Calculated properties

Within r2SCAN+rVV10 with HSE06 band edges, Li on Hg's site in HgCd3Te4 [P-43m] (in the growth that favours it most) is found to have a formation energy with Fermi level in mid gap of 0.28 eV. A P dopant on a Si site (P$_\text{Si}$) in beta-yttrium disilicate (in the growth that favours it most) was studied in r2SCAN with HSE06 band edges, where its formation energy with Fermi level in mid gap equals 0.15 eV. A La dopant on a Sr site (La$_\text{Sr}$) in SrTiN$_2$ [P4/nmm] (in the growth that favours it most) was studied in r2SCAN with HSE06 band edges (remark: further charges may be stable; Its formation energy is below zero at every Fermi level, so either the crystal takes up this defect in bulk, or a competing phase that would limit it isn't listed), where its formation energy with Fermi level in mid gap equals -1.13 eV. Within r2SCAN+rVV10 with HSE06 band edges, interstitial Sb (Sb$_\text{i}$) in trigonal magnesium antimonide (in the growth that favours it most) is found to have a formation energy with Fermi level in mid gap of 1.73 eV. Within r2SCAN with HSE06 band edges, H in an interstitial position (H$_\text{i}$) in Nb$_2$Pd$_3$Se$_8$ [Pbam] (in the growth that favours it most) is found to have a formation energy with Fermi level in mid gap of 1.13 eV. Within r2SCAN+rVV10 with HSE06 band edges, a Li dopant on a Zn site (Li$_\text{Zn}$) in CdZnSe$_2$ [Pmn2$_1$] (in the growth that favours it most) is found to have a formation energy with Fermi level in mid gap of 0.02 eV. Within r2SCAN+rVV10 with HSE06 band edges, a P-on-Se antisite defect (P$_\text{Se}$) in AgIn$_2$PSe$_2$ [I$\bar{4}$m2] (in the growth that favours it most) is found to have a formation energy with Fermi level in mid gap of 0.78 eV. A P dopant on a S site (P$_\text{S}$) in hexagonal gallium(III) sulfide (site 6a at 0.0 0.35 0.87, in the growth that favours it most) was studied in r2SCAN with HSE06 band edges, where its formation energy with Fermi level in mid gap equals 0.72 eV. Within r2SCAN with HSE06 band edges, a Mg dopant on a Na site (Mg$_\text{Na}$) in Suzuki-type Na$_6$CdCl$_8$ (in the growth that favours it most) (remark: further charges may be stable) is found to have a formation energy with Fermi level in mid gap of -0.14 eV. Within r2SCAN with HSE06 band edges, interstitial S (S$_\text{i}$) in NaCuTiS$_3$ [Pnma] (in the growth that favours it most) (remark: further charges may be stable) is found to have a formation energy with Fermi level in mid gap of 1.44 eV. Within r2SCAN with HSE06 band edges, a La dopant on a Ca site (La$_\text{Ca}$) in CaY$_2$O$_4$ [Cmcm] (in the growth that favours it most) (remark: further charges may be stable) is found to have a formation energy with Fermi level in mid gap of -2.39 eV. A Mg dopant on a Pr site (Mg$_\text{Pr}$) in NaPr(SeO$_4$)$_2$ [P$\bar{1}$] (in equilibrium with the phases into which the crystal would decompose) was studied in r2SCAN with HSE06 band edges, where its formation energy with Fermi level in mid gap equals 1.42 eV.